RPBE//r²SCAN+rVV10 run on α-cristobalite SiO₂(101) terminated by 4.9 non-geminal single silanol groups per nm², reaction O-MoCl4* + GeH4 → O-MoHCl3* + GeH3Cl (ligand swap with a co-reactant; following O-H* + MoCl5 → O-MoCl4* + HCl; the grafted Mo is bonded to one O of the surface), periodic surface cell, 1.63 nm² (remark: not checked against measurements) finished: binding energy before reaction (negative if bound) = 0.25 eV, energy of reaction between isolated reactants and isolated products = 0.16 eV, reaction energy ΔE, separated reactants → adsorbed products (before desorption) = 0.43 eV, E_des (product) = -0.27 eV
HSE06-D3(BJ)//r²SCAN+rVV10 run on otherwise H-covered Si(001)-(2×1) with SB steps (rebonded), reaction SiHCl3(g) → SiCl3* + H* (dissociative adsorption) at two neighbouring rebonded atoms at a step's foot (bare Si and bare Si), periodic surface cell, 4.73 nm² (remark: not checked against measurements) finished: binding energy before reaction (negative if bound) = -0.55 eV, reaction energy with the separated reactants as the zero of energy, to the product = -2.94 eV